Relaxed structures from a DFT study of interstitial Pd in GaAl7N8 (Cm)

They can include metastable forms and reference structures, such as a clean host or a free molecule. Learned potentials proposed many of the starting structures, and made any amorphous part.

A periodic cell (Al28Ga4N32Pd, charge +2, atomic moments summing to 1.7 μB), relaxed in r2SCAN with forces of up to 0.11 eV/Å left:
65
Lattice="-5.0094 -6.2314 -5.3961 5.0094 -6.2314 5.3961 -5.0098 -6.2314 5.3975" pbc="T T T"
Al -4.922 -7.705 -2.611
N -4.39 -9.362 -1.841
Al -2.487 -9.363 -1.784
N -4.39 -6.186 -1.768
Al -2.493 -6.206 -1.794
Al -5.043 -12.446 -0.004
N -6.971 -9.362 -0.012
Ga -5.03 -9.362 0.01
N -1.907 -9.364 0.003
Al -0.005 -9.362 0.005
Al -5.042 -6.279 -0.005
N -1.966 -6.228 -0.002
Ga -0.019 -6.25 -0.016
N -2.404 -3.131 -0.012
N -4.398 -10.951 0.898
Al -7.526 -10.907 0.891
Al -2.51 -10.923 0.871
N 0.609 -10.896 0.899
N -4.397 -7.774 0.898
Al -2.508 -7.803 0.871
N 0.61 -7.829 0.902
Al -2.703 -4.767 0.878
N 0.708 -4.714 0.935
N 0.708 -1.547 0.935
Pd -0.809 -3.131 1.353
N -1.876 -10.96 2.65
N -1.876 -7.766 2.65
N -6.925 -14.019 2.747
N -1.913 -14.039 2.668
N -6.906 -10.908 2.682
Al -5.007 -10.918 2.676
Al 0.003 -10.929 2.663
Al -5.007 -7.809 2.675
Al 0.003 -7.798 2.665
N -1.912 -4.686 2.669
Al -5.041 -14.028 2.75
Al 0.087 -4.789 2.786
Al -2.382 -9.363 3.415
N -4.306 -9.363 3.479
N 0.54 -9.364 3.517
Al 2.465 -9.363 3.543
N -4.433 -15.595 3.597
Al -2.551 -15.594 3.619
N -4.394 -12.465 3.553
Al -2.511 -12.464 3.579
N -4.395 -6.261 3.552
Al -2.511 -6.262 3.579
N 0.618 -6.308 3.629
Al 2.515 -6.288 3.602
Al -4.065 -9.362 5.263
N -1.913 -12.518 5.364
N -2.103 -9.364 5.357
Ga 0.022 -9.364 5.369
N 3.042 -6.266 5.394
N -1.915 -6.207 5.364
Ga 4.989 -6.246 5.379
Al -2.516 -14.049 6.288
Al -2.365 -11.009 6.348
N 0.438 -10.98 6.338
Al -2.365 -7.718 6.347
N 0.436 -7.746 6.339
Al 2.304 -7.727 6.273
N -1.896 -14.049 8.08
N -1.914 -10.937 8.145
Al -0.031 -10.929 8.144

A periodic cell (Al28Ga4N32Pd, charge +4), relaxed in r2SCAN with forces of up to 0.32 eV/Å left:
65
Lattice="-5.0094 -6.2314 -5.3961 5.0094 -6.2314 5.3961 -5.0098 -6.2314 5.3975" pbc="T T T"
Al -4.886 -7.622 -2.588
N -4.454 -9.375 -1.937
Al -2.492 -9.374 -1.819
Al -2.491 -6.202 -1.802
Al -2.468 -3.144 -1.829
N -4.386 -6.148 -1.749
N -6.995 -9.375 -0.019
Ga -5.073 -9.376 0.003
N -1.94 -9.376 -0.032
Al -0.031 -9.376 -0.005
Ga -0.053 -6.284 -0.043
N -1.977 -6.246 -0.016
N -2.172 -3.144 0.078
Al -2.524 -10.931 0.848
Al -2.524 -7.82 0.846
N -4.414 -10.966 0.855
Al -7.542 -10.919 0.894
N 0.594 -10.915 0.897
N -4.414 -7.786 0.854
N 0.595 -7.837 0.898
Al -2.702 -4.786 0.852
N 0.595 -4.669 0.923
N 0.595 -1.618 0.922
Pd -0.743 -3.143 1.586
N -1.876 -14.104 2.623
N -1.872 -10.967 2.632
Al -5.012 -10.937 2.638
Al -5.013 -7.814 2.636
N -1.873 -7.783 2.631
N -1.877 -4.645 2.622
N -6.964 -14.025 2.72
Al -5.065 -14.048 2.727
N -6.899 -10.921 2.677
Al 0.015 -10.907 2.668
Al 0.014 -7.843 2.669
Al 0.124 -4.897 2.808
N -4.329 -9.375 3.433
Al -2.417 -9.375 3.384
N -4.391 -12.489 3.53
N -4.391 -6.262 3.528
N -4.468 -15.606 3.588
Al -2.608 -15.606 3.645
Al -2.514 -12.451 3.572
N 0.608 -9.375 3.565
N 0.623 -6.37 3.648
Al -2.514 -6.299 3.571
Al 2.518 -6.316 3.594
Al -4.131 -9.375 5.202
N -2.152 -9.374 5.336
N -1.945 -12.516 5.357
Al -0.049 -12.497 5.397
Ga -0.044 -9.375 5.365
Al -0.05 -6.255 5.397
N 3.03 -6.272 5.379
N -1.946 -6.233 5.356
Ga 4.954 -6.235 5.35
Al 2.308 -7.733 6.249
Al -2.532 -14.063 6.29
Al -2.4 -11.002 6.329
N 0.449 -10.967 6.327
N 0.45 -7.784 6.327
Al -2.4 -7.747 6.329
N -1.891 -14.06 8.073
N -1.955 -10.955 8.117
Al -0.056 -10.934 8.124

A periodic cell (Al28Ga4N32Pd, charge -2), relaxed in r2SCAN with forces of up to 0.20 eV/Å left:
65
Lattice="-5.0094 -6.2314 -5.3961 5.0094 -6.2314 5.3961 -5.0098 -6.2314 5.3975" pbc="T T T"
Al -4.958 -7.777 -2.692
N -4.381 -9.332 -1.851
Al -2.412 -3.134 -1.888
Al -2.492 -9.351 -1.804
N -4.438 -6.206 -1.81
Al -2.543 -6.193 -1.791
Al -5.003 -12.352 -0.001
N -6.977 -9.353 0.003
Ga -5.036 -9.297 -0.033
N -1.897 -9.344 -0.001
Al 0.01 -9.347 0.02
N -1.986 -6.217 -0.005
Ga -0.06 -6.221 -0.039
N -1.819 -3.127 -0.01
Al -7.522 -10.92 0.899
Al -2.523 -10.923 0.864
N 0.622 -10.912 0.866
N -4.404 -10.814 0.875
N -4.403 -7.753 0.876
Al -2.525 -7.784 0.87
N 0.593 -7.775 0.86
N 0.531 -4.668 0.92
Al -2.525 -4.648 0.889
N 0.607 -1.573 0.917
N -4.094 -13.437 1.196
Al -5.059 -14.084 2.633
Al -0.024 -10.934 2.634
Al -0.024 -7.766 2.62
N -6.866 -10.944 2.664
Al -4.985 -10.938 2.659
N -1.926 -10.934 2.658
Al -4.993 -7.773 2.651
N -1.921 -7.799 2.666
N -1.919 -4.652 2.703
Al -0.038 -4.616 2.675
N -7.004 -13.973 2.762
N -1.819 -14.041 2.752
N 0.74 -9.392 3.126
Al -2.535 -9.375 3.54
N -4.443 -9.344 3.522
N -4.354 -6.251 3.539
N 0.579 -6.131 3.519
Al -2.518 -15.571 3.602
N -4.421 -12.464 3.587
Al -2.541 -12.49 3.563
Al 2.481 -6.254 3.584
Al -2.477 -6.236 3.577
N -4.386 -15.589 3.666
Pd 0.82 -8.32 4.836
Ga -4.964 -6.238 5.345
N 3.148 -6.186 5.334
N -1.935 -12.485 5.376
Al -0.027 -12.471 5.374
N -2.269 -9.452 5.353
Al -4.922 -9.353 5.362
N -1.902 -6.243 5.391
Ga -0.481 -9.498 6.216
Al -2.532 -14.026 6.283
Al -2.632 -11.001 6.307
Al -2.495 -7.817 6.316
Al 2.663 -7.713 6.341
N 0.635 -11.113 6.382
N -1.862 -13.993 8.043
N -1.937 -10.936 8.097
Al -0.001 -10.904 8.136

A periodic cell (Al28Ga4N32Pd, charge -4), relaxed in r2SCAN with forces of up to 0.48 eV/Å left:
65
Lattice="-5.0094 -6.2314 -5.3961 5.0094 -6.2314 5.3961 -5.0098 -6.2314 5.3975" pbc="T T T"
Al -4.975 -7.829 -2.765
N -4.481 -6.232 -1.952
Al -2.571 -6.23 -1.864
Al -2.514 -9.339 -1.792
N -4.386 -9.293 -1.735
N -6.946 -12.463 0.009
N -1.993 -12.464 0.045
N -6.929 -9.368 -0.047
N -1.971 -9.368 0.023
Al -0.053 -9.178 -0.037
Al -4.725 -6.232 0.005
N -2.727 -6.231 0
Al -0.053 -3.284 -0.04
N -1.971 -3.097 0.023
Al -5.041 -12.464 0.127
Ga -5.017 -9.359 0.053
Al -7.595 -10.87 0.847
N 0.552 -10.87 0.828
N 0.555 -1.599 0.828
Al -2.557 -7.806 0.902
Al -2.561 -4.657 0.903
N -4.442 -10.911 0.959
Al -2.553 -10.912 0.951
N -4.476 -7.841 1.025
N 0.871 -8.27 1.236
Pd 0.794 -6.239 1.193
N 0.862 -4.208 1.227
N -6.993 -14.057 2.614
N -6.997 -10.868 2.611
Al 0.034 -10.867 2.631
N -1.825 -14.087 2.679
N -1.826 -10.842 2.679
N -1.89 -7.794 2.704
N -1.89 -4.671 2.703
Al -5.029 -13.997 2.799
Al -5.033 -10.934 2.802
Al 0.006 -7.861 2.814
Al -4.987 -7.795 2.776
Al 0.006 -4.607 2.813
N -4.048 -12.466 3.119
N -4.373 -15.592 3.596
Al -2.503 -15.566 3.585
Al -2.31 -12.465 3.574
Al -2.504 -9.363 3.584
Al 2.494 -9.356 3.603
N -4.373 -9.335 3.595
N -4.354 -6.233 3.578
Al -2.47 -6.233 3.595
Al 2.48 -6.232 3.636
N 0.621 -9.405 3.666
N 0.576 -6.233 3.762
Ga -5.446 -12.466 4.699
N -1.714 -12.464 5.388
N -1.922 -9.33 5.351
Ga 4.965 -6.234 5.396
Ga -0.011 -9.339 5.452
Al -2.582 -7.825 6.244
Al -2.348 -14.057 6.347
Al -2.352 -10.874 6.346
Al 2.457 -7.785 6.346
N 0.532 -10.856 6.424
N 0.568 -7.786 6.354
N -1.839 -14.013 8.207
N -1.841 -10.913 8.206
Al 0.02 -10.902 8.174

A periodic cell (Al28Ga4N32Pd, charge -3, atomic moments summing to 0.5 μB), relaxed in r2SCAN with forces of up to 0.36 eV/Å left:
65
Lattice="-5.0094 -6.2314 -5.3961 5.0094 -6.2314 5.3961 -5.0098 -6.2314 5.3975" pbc="T T T"
Al -4.976 -7.816 -2.744
N -4.469 -6.233 -1.927
Al -2.504 -9.335 -1.789
Al -2.554 -6.233 -1.826
Al -2.504 -3.13 -1.789
N -4.378 -9.289 -1.741
N -6.928 -12.464 0.014
N -1.981 -12.465 0.036
N -6.944 -9.367 -0.034
Ga -5.032 -9.351 0.037
N -1.938 -9.344 0.023
Al -0.026 -9.296 -0.003
Al -4.726 -6.233 0.017
N -2.71 -6.233 0.047
Al -0.026 -3.17 -0.003
N -1.938 -3.122 0.023
Al -5.023 -12.464 0.087
Al -7.567 -10.885 0.865
N -4.415 -10.909 0.918
Al -2.529 -10.904 0.937
N 0.577 -10.899 0.854
Al -2.582 -7.813 0.939
Al -2.582 -4.653 0.939
N 0.578 -1.567 0.854
N -4.483 -7.851 1.029
N 0.818 -8.251 1.194
Pd 0.727 -6.234 1.174
N 0.817 -4.217 1.194
N -6.964 -14.054 2.63
N -6.965 -10.875 2.629
N -1.832 -14.082 2.682
Al -5.013 -14.015 2.718
Al -5.013 -10.914 2.718
Al 0.033 -10.882 2.652
N -1.832 -10.847 2.682
N -1.905 -7.801 2.724
N -1.905 -4.665 2.724
Al -0.007 -7.873 2.807
Al -5.008 -7.801 2.773
Al -0.007 -4.593 2.806
N -4.074 -12.464 3.129
N -4.397 -15.576 3.613
Al -2.512 -15.562 3.596
Al -2.318 -12.464 3.576
N -4.396 -9.353 3.613
Al -2.512 -9.367 3.596
N -4.364 -6.233 3.574
Al -2.474 -6.233 3.606
Al 2.477 -6.233 3.63
N 0.631 -9.409 3.656
N 0.58 -6.233 3.723
Ga -5.381 -12.463 4.663
N -1.73 -12.464 5.391
N -1.934 -9.33 5.363
Ga -0.023 -9.347 5.433
Ga 4.972 -6.233 5.393
Al -2.38 -14.049 6.344
Al -2.381 -10.879 6.344
Al -2.557 -7.812 6.261
N 0.594 -7.789 6.314
Al 2.48 -7.794 6.334
N 0.526 -10.846 6.426
N -1.861 -14.015 8.197
N -1.861 -10.913 8.197
Al 0.001 -10.897 8.17

A periodic cell (Al28Ga4N32Pd, charge -1, atomic moments summing to 0.6 μB), relaxed in r2SCAN with forces of up to 0.26 eV/Å left:
65
Lattice="-5.0094 -6.2314 -5.3961 5.0094 -6.2314 5.3961 -5.0098 -6.2314 5.3975" pbc="T T T"
Al -4.964 -7.78 -2.69
Al -2.394 -3.139 -1.896
Al -2.471 -9.354 -1.806
Al -7.508 -9.34 -1.794
N -4.361 -9.329 -1.847
N -4.406 -6.216 -1.81
Al -2.508 -6.206 -1.809
Al -5.005 -12.347 0.008
N -6.957 -9.348 0.003
Ga -5.012 -9.313 -0.025
N -1.875 -9.337 -0.008
Al -5.003 -6.254 -0.016
N -1.964 -6.223 -0.016
Ga -0.034 -6.2 -0.035
N -1.83 -3.125 -0.008
N 0.62 -7.764 0.829
Al -7.512 -10.91 0.898
Al -2.486 -10.896 0.879
N 0.631 -10.918 0.853
N -4.369 -10.84 0.891
N -4.382 -7.765 0.886
Al -2.506 -7.786 0.873
Al -2.491 -4.657 0.892
N 0.561 -4.65 0.923
N 0.611 -1.577 0.924
N -4.202 -13.577 1.172
Al 0.005 -10.937 2.628
Al -0.012 -7.762 2.571
N -6.936 -13.999 2.725
Al -5.017 -14.026 2.736
N -1.829 -14.029 2.745
N -6.836 -10.947 2.661
Al -4.954 -10.92 2.673
N -1.894 -10.92 2.678
Al -4.965 -7.784 2.666
N -1.901 -7.789 2.665
N -1.894 -4.652 2.704
Al -0.011 -4.62 2.684
N 0.777 -9.386 3.07
N 0.607 -6.145 3.523
N -4.381 -15.589 3.641
Al -2.493 -12.471 3.591
N -4.374 -12.443 3.591
Al -2.488 -9.358 3.566
N -4.4 -9.343 3.557
N -4.34 -6.266 3.563
Al -2.46 -6.231 3.582
Al 2.509 -6.245 3.586
Pd 0.794 -8.29 4.758
Al -4.979 -15.58 5.412
N -1.899 -12.465 5.394
N -2.169 -9.41 5.405
Al -4.941 -9.346 5.375
Ga -4.979 -6.248 5.36
N -1.892 -6.231 5.392
N 3.12 -6.198 5.365
Ga -0.376 -9.548 6.117
Al -2.504 -14.018 6.289
Al -2.599 -10.981 6.324
Al -2.513 -7.778 6.311
Al 2.624 -7.736 6.343
N 0.663 -11.12 6.411
N -1.835 -13.991 8.055
N -1.893 -10.927 8.099
Al 0.027 -10.938 8.165

A periodic cell (Al28Ga4N32Pd, charge +1, atomic moments summing to 0.9 μB), relaxed in r2SCAN with forces of up to 0.31 eV/Å left:
65
Lattice="-5.0094 -6.2314 -5.3961 5.0094 -6.2314 5.3961 -5.0098 -6.2314 5.3975" pbc="T T T"
Al -5.005 -7.809 -2.68
N -4.389 -9.361 -1.808
Al -2.504 -9.36 -1.761
N -4.414 -6.247 -1.804
Al -2.518 -6.219 -1.791
N -6.922 -12.435 -0.017
Al -5.041 -12.428 -0.009
N -6.971 -9.362 -0.003
Ga -5.024 -9.359 0.013
N -1.902 -9.362 0.025
Al 0 -9.362 0.012
Al -5.048 -6.301 -0.028
N -1.981 -6.222 0.007
Ga -0.014 -6.211 0.011
Ga -0.017 -0.043 -0.003
Al -7.525 -10.906 0.899
N -4.401 -10.945 0.91
Al -2.513 -10.927 0.884
N 0.612 -10.906 0.896
N -4.4 -7.771 0.908
Al -2.513 -7.8 0.881
N 0.612 -7.818 0.898
Al -2.745 -4.784 0.924
Pd -0.827 -3.249 0.869
N 0.73 -1.581 0.931
N 0.795 -4.703 0.971
N -1.87 -7.738 2.647
N -1.939 -14.022 2.712
N -1.873 -10.983 2.65
Al -0.005 -10.968 2.653
N -6.915 -10.898 2.703
Al -5 -10.903 2.69
Al -4.996 -7.815 2.687
Al -0.001 -7.761 2.655
N -1.932 -4.686 2.683
Al 0.04 -4.701 2.746
N -6.914 -14.025 2.772
Al -5.037 -14.014 2.778
N -4.227 -9.359 3.44
Al -2.291 -9.36 3.402
N 0.475 -9.365 3.466
Al 2.404 -9.356 3.539
N -4.425 -15.59 3.608
Al -2.529 -15.585 3.603
Al -2.515 -12.471 3.604
N -4.403 -12.442 3.582
N -4.393 -6.271 3.569
N 0.599 -6.26 3.612
Al 2.498 -6.276 3.616
Al -2.507 -6.249 3.594
Al -3.946 -9.369 5.224
N -1.91 -12.519 5.382
N -2.046 -9.356 5.358
Ga 0.147 -9.343 5.379
N 2.367 -9.345 5.378
N 3.038 -6.273 5.409
Al -2.514 -14.046 6.294
Al 2.319 -7.726 6.343
Al -2.295 -11 6.376
N 0.394 -11.01 6.355
Al -2.332 -7.721 6.366
N 0.425 -7.701 6.372
N -1.901 -14.051 8.098
N -1.895 -10.929 8.185
Al -0.026 -10.932 8.176

A periodic cell (Al28Ga4N32Pd, charge +3, atomic moments summing to 0.8 μB), relaxed in r2SCAN with forces of up to 0.27 eV/Å left:
65
Lattice="-5.0094 -6.2314 -5.3961 5.0094 -6.2314 5.3961 -5.0098 -6.2314 5.3975" pbc="T T T"
Al -4.874 -7.694 -2.561
N -4.369 -9.362 -1.808
Al -2.471 -9.362 -1.77
N -4.387 -6.169 -1.754
Al -2.49 -6.197 -1.796
Al -5.048 -12.46 0.005
N -6.975 -9.363 -0.011
Ga -5.034 -9.362 0.031
N -1.903 -9.363 0.011
Al -0.006 -9.364 0.014
Ga -0.038 -6.26 -0.022
N -1.97 -6.229 -0.008
N -2.338 -3.13 -0.013
Al -2.701 -4.755 0.845
N -4.402 -10.96 0.891
Al -7.528 -10.91 0.894
Al -2.513 -10.925 0.866
N 0.61 -10.909 0.903
N -4.401 -7.765 0.892
Al -2.513 -7.801 0.866
N 0.611 -7.821 0.904
N 0.638 -4.666 0.938
N 0.633 -1.603 0.938
Pd -0.765 -3.133 1.483
N -1.875 -14.086 2.632
N -1.873 -10.964 2.644
N -1.872 -7.761 2.644
N -1.873 -4.635 2.628
N -6.942 -14.018 2.739
Al -5.05 -14.032 2.743
N -6.9 -10.912 2.678
Al -5.006 -10.925 2.663
Al 0.006 -10.922 2.666
Al -5.006 -7.801 2.664
Al 0.007 -7.805 2.666
Al 0.14 -4.799 2.833
Al -2.39 -9.362 3.398
N -4.386 -12.475 3.55
N -4.313 -9.363 3.454
N 0.555 -9.363 3.525
Al 2.485 -9.363 3.538
N -4.385 -6.25 3.548
N -4.445 -15.594 3.601
Al -2.574 -15.592 3.638
Al -2.504 -12.459 3.571
Al -2.503 -6.266 3.569
N 0.622 -6.325 3.642
Al 2.52 -6.296 3.601
Al -4.092 -9.366 5.224
N -2.128 -9.363 5.347
N -1.93 -12.509 5.361
Al -0.038 -12.496 5.402
Ga -0.001 -9.36 5.361
N 3.039 -6.265 5.388
N -1.931 -6.217 5.36
Ga 4.971 -6.24 5.372
Al 2.309 -7.738 6.244
Al -2.518 -14.048 6.291
Al -2.375 -10.992 6.343
N 0.443 -10.963 6.337
N 0.444 -7.76 6.338
Al -2.376 -7.734 6.342
N -1.891 -14.044 8.075
N -1.932 -10.937 8.136
Al -0.041 -10.923 8.139

A periodic cell (Al28Ga4N32Pd, charge +3, atomic moments summing to 0.9 μB), relaxed in r2SCAN with forces of up to 0.23 eV/Å left:
65
Lattice="-5.0094 -6.2314 -5.3961 5.0094 -6.2314 5.3961 -5.0098 -6.2314 5.3975" pbc="T T T"
Al -4.928 -7.621 -2.629
N -4.466 -9.374 -1.964
Al -2.504 -9.375 -1.834
N -4.387 -6.161 -1.762
Al -2.492 -6.21 -1.802
Al -2.481 -3.143 -1.823
N -6.99 -9.375 -0.019
Ga -5.066 -9.376 -0.018
N -1.943 -9.375 -0.04
Al -0.029 -9.375 -0.011
Ga -0.04 -6.28 -0.041
N -1.976 -6.247 -0.013
N -2.203 -3.143 0.072
N -4.411 -10.959 0.861
Al -7.54 -10.918 0.889
Al -2.52 -10.928 0.853
N 0.593 -10.904 0.894
N -4.411 -7.793 0.861
Al -2.52 -7.822 0.853
N 0.593 -7.847 0.896
Al -2.695 -4.79 0.877
N 0.662 -4.726 0.91
N 0.659 -1.563 0.909
Pd -0.766 -3.143 1.535
N -1.877 -10.96 2.639
Al -5.015 -10.932 2.647
Al -5.015 -7.819 2.647
N -1.878 -7.79 2.639
N -6.948 -14.026 2.723
Al -5.056 -14.045 2.729
N -1.92 -14.047 2.661
N -6.905 -10.918 2.678
Al 0.011 -10.907 2.667
Al 0.01 -7.842 2.668
N -1.919 -4.7 2.66
Al 0.082 -4.896 2.768
Al -2.42 -9.375 3.401
N -4.403 -12.481 3.53
N -4.333 -9.376 3.46
N -4.403 -6.27 3.528
N -4.458 -15.607 3.585
Al -2.588 -15.606 3.63
Al -2.523 -12.459 3.576
N 0.6 -9.375 3.563
N 0.621 -6.357 3.635
Al -2.523 -6.29 3.575
Al 2.516 -6.308 3.594
Al -4.121 -9.376 5.242
N -2.135 -9.375 5.345
N -1.929 -12.524 5.359
Al -0.042 -12.507 5.388
Ga -0.043 -9.376 5.371
N 3.032 -6.271 5.383
N -1.93 -6.226 5.358
Al -0.043 -6.246 5.389
Ga 4.968 -6.239 5.352
Al -2.531 -14.064 6.285
Al -2.4 -11.019 6.331
N 0.453 -10.974 6.324
N 0.452 -7.778 6.324
Al -2.401 -7.732 6.33
Al 2.314 -7.728 6.274
N -1.897 -14.062 8.074
N -1.938 -10.955 8.121
Al -0.046 -10.936 8.124

A periodic cell (Al28Ga4N32Pd, charge +3, atomic moments summing to 0.8 μB), relaxed in r2SCAN with forces of up to 0.15 eV/Å left:
65
Lattice="-5.0094 -6.2314 -5.3961 5.0094 -6.2314 5.3961 -5.0098 -6.2314 5.3975" pbc="T T T"
Al -4.976 -7.812 -2.684
Al -7.506 -9.371 -1.833
N -4.371 -9.352 -1.833
Al -2.484 -9.334 -1.81
N -4.427 -6.262 -1.774
Al -2.535 -6.261 -1.795
N -1.772 -9.235 -0.074
N -1.934 -12.455 0.01
N -7.041 -9.316 -0.012
Ga -5.038 -9.298 -0.035
Al -4.964 -6.226 0.042
N -1.936 -6.232 -0.025
Ga -0.005 -6.178 0.025
N -1.871 -3.18 -0.039
Al -1.54 -10.764 0.816
Al -7.493 -10.898 0.882
N -4.901 -10.932 0.906
N 0.443 -10.837 0.89
N -4.381 -7.767 0.919
Al -2.492 -7.794 0.883
N 0.656 -7.74 0.909
Al -2.492 -4.691 0.892
N 0.642 -4.63 0.911
N 0.589 -1.621 0.924
Pd -3.275 -12.142 1.626
N -6.918 -14.005 2.668
Al -5.05 -14.032 2.68
N -1.859 -14.044 2.709
N -7.079 -10.901 2.72
N -1.851 -10.917 2.71
Al -5.211 -10.815 2.742
Al -5.023 -7.788 2.683
N -1.904 -7.802 2.668
Al -0.015 -7.766 2.672
N -1.887 -4.676 2.677
Al 0.008 -4.658 2.688
Al 0.147 -10.914 2.784
N -4.38 -15.55 3.521
N -4.352 -12.411 3.474
N -4.409 -6.222 3.507
Al -2.522 -6.238 3.518
N -4.434 -9.342 3.581
Al -2.537 -9.327 3.571
N 0.598 -9.304 3.563
Al 2.477 -9.315 3.6
N 0.563 -6.221 3.581
Al 2.457 -6.204 3.579
Al -2.349 -12.525 3.758
Al -4.852 -15.415 5.296
Ga -4.849 -6.315 5.333
N -2.069 -6.26 5.347
Al -0.195 -6.228 5.277
Al -4.983 -9.375 5.379
Ga -0.018 -9.353 5.372
N -1.952 -9.344 5.379
N -1.847 -12.45 5.488
Al -2.479 -13.993 6.349
Al -2.485 -10.89 6.332
N 0.629 -10.898 6.308
Al 2.635 -7.943 6.27
Al -2.534 -7.814 6.292
N 0.647 -7.663 6.293
N -1.907 -14.006 8.136
N -1.897 -10.89 8.118
Al -0.009 -10.887 8.078

A periodic cell (Al28Ga4N32Pd, charge +2, atomic moments summing to 1.7 μB), relaxed in r2SCAN with forces of up to 0.15 eV/Å left:
65
Lattice="-5.0094 -6.2314 -5.3961 5.0094 -6.2314 5.3961 -5.0098 -6.2314 5.3975" pbc="T T T"
Al -5.233 -7.776 -2.782
N -4.416 -9.282 -1.859
Al -2.419 -9.441 -1.835
N -4.95 -6.204 -1.788
Pd -3.345 -7.38 -1.115
N -6.94 -12.425 0.033
Al -5.042 -12.431 -0.006
N -1.973 -12.438 -0.005
Ga -0.026 -12.43 0.004
N -7.008 -9.32 0.001
Ga -5.083 -9.341 0.001
N -1.91 -9.316 0.01
Al -0.002 -9.34 0.02
N -1.929 -3.1 -0.004
Al -0.032 -3.069 0.001
N -1.88 -6.193 0.057
Al -7.542 -10.883 0.925
N -4.392 -10.897 0.868
Al -2.52 -10.884 0.883
N 0.585 -10.855 0.947
N -4.426 -7.704 0.918
Al -2.54 -4.631 0.912
N 0.569 -1.554 0.935
N 0.581 -7.835 0.967
N 0.576 -4.572 0.951
Al -2.434 -7.789 1.055
Al -4.889 -14.086 2.649
Al -4.891 -10.734 2.627
N -6.831 -14.028 2.677
N -2.095 -14.033 2.672
N -6.808 -10.793 2.656
N -2.015 -10.84 2.697
Al -0.082 -10.848 2.693
Al -5.039 -7.73 2.733
N -1.93 -4.647 2.711
Al -0.043 -4.646 2.712
N -1.882 -7.759 2.789
Al 0.006 -7.772 2.755
N -4.452 -15.596 3.62
Al -2.567 -15.59 3.609
N -4.562 -12.413 3.554
Al -2.497 -12.43 3.594
Al -6.569 -12.334 3.553
N -4.41 -9.26 3.616
Al -2.53 -9.296 3.645
N 0.609 -9.345 3.567
Al 2.503 -9.332 3.599
N -4.391 -6.205 3.577
Al -2.507 -6.193 3.635
N 0.575 -6.188 3.597
Al 2.473 -6.229 3.599
N -2.092 -12.434 5.447
N -1.987 -9.32 5.431
Ga -0.043 -9.332 5.386
Ga -4.883 -12.441 5.528
Al -0.218 -12.366 5.469
Al 2.45 -7.774 6.244
Al -2.549 -14.025 6.342
Al -2.562 -10.851 6.332
N 0.574 -10.912 6.322
Al -2.544 -7.745 6.308
N 0.58 -7.735 6.267
N -1.919 -13.999 8.11
N -1.894 -10.944 8.086
Al 0 -10.914 8.106

A periodic cell (Al28Ga4N32Pd, charge +1, atomic moments summing to 0.9 μB), relaxed in r2SCAN with forces of up to 0.24 eV/Å left:
65
Lattice="-5.0094 -6.2314 -5.3961 5.0094 -6.2314 5.3961 -5.0098 -6.2314 5.3975" pbc="T T T"
Al -5.044 -7.759 -2.709
N -4.435 -9.332 -1.846
Al -2.476 -9.329 -1.844
N -4.476 -6.194 -1.814
Al -2.538 -6.216 -1.81
Al -2.52 -3.141 -1.754
Ga -5.281 -9.47 -0.058
Ga -0.038 -12.455 -0.002
N -6.935 -12.433 0.013
Al -5.035 -12.437 0.019
N -1.977 -12.422 0.018
N -7.205 -9.382 -0.046
N -1.747 -9.355 -0.049
N -1.875 -6.205 -0.006
N -1.924 -3.11 0.026
Al -0.029 -3.07 0.001
Pd -3.4 -7.942 0.129
Al -7.579 -10.937 0.933
N -4.43 -10.891 0.906
N 0.581 -10.895 0.933
Al -2.515 -10.843 0.891
N 0.489 -7.784 0.945
N -5.246 -7.715 0.931
Al -2.534 -4.677 0.905
N 0.576 -4.576 0.932
N 0.586 -1.563 0.919
Al -1.433 -7.754 1.052
N -6.939 -13.989 2.674
Al -5.05 -13.997 2.656
N -1.927 -13.995 2.686
N -6.929 -10.887 2.703
Al -5.039 -10.853 2.678
Al -0.045 -10.873 2.688
N -1.937 -10.837 2.676
N -1.931 -4.67 2.69
Al -0.043 -4.655 2.691
Al -5.157 -7.758 2.765
N -1.726 -7.761 2.842
Al 0.215 -7.765 2.88
N -4.439 -15.563 3.502
Al -2.565 -15.563 3.51
N -4.416 -12.432 3.473
Al -2.539 -12.413 3.514
N -4.406 -6.231 3.55
N 0.626 -9.394 3.605
N -4.447 -9.299 3.587
Al -2.523 -9.294 3.593
Al -2.497 -6.222 3.605
Al 2.469 -6.157 3.635
N 0.596 -6.137 3.643
Al -4.81 -15.63 5.318
Al -0.202 -12.35 5.34
Ga -4.846 -12.343 5.308
N -2.105 -12.34 5.326
N -1.988 -9.306 5.4
Ga -0.044 -9.334 5.411
Al -2.298 -13.964 6.305
N 0.577 -10.944 6.292
Al -2.561 -10.828 6.305
Al -2.536 -7.753 6.287
Al 2.479 -7.769 6.286
N 0.59 -7.739 6.291
N -1.915 -10.892 8.077
Al -0.02 -10.917 8.064
N -2.081 -13.993 8.202
